Simulation summary

Pd2Au4In3, film, in (001) orientation,, approximately 8 Å thick, indexed in the unit cell of the ordered structure | r2SCAN | density of states within about 0.2 eV of the Fermi level 0.342 states/eV per atom
ordered AlP0.5As0.25Sb0.25 (I-4, #82), neutral Al_As, calculated in a cell of 40 atoms | r2SCAN | mean outward shift of the defect site's first shell of neighbours 0.091 Å | largest shift of a host atom 0.205 Å